Formula  System  Functional  Remark  Core-level Mo 3d5/2 binding energy (from the Fermi level, calibrated to one measured line) [eV]  Core-level Mo 3d5/2 binding-energy shift (relative to the substrate's own line) [eV]
bare Mo(110)  surface Mo atom (bonded to H and 10 Mo, and to S of the adsorbate; 0.1 Å above the adsorbate-free surface's top heavy atom) beside the adsorbed product of the step EtSH → SEt* + H* (EtSH dissociates at a bond to H), coverage 0.89 per nm²  PBEsol ΔSCF on r2SCAN+rVV10 geometries  its lab check passed, but had no case like this; the product may have lower forms  227.80  -0.10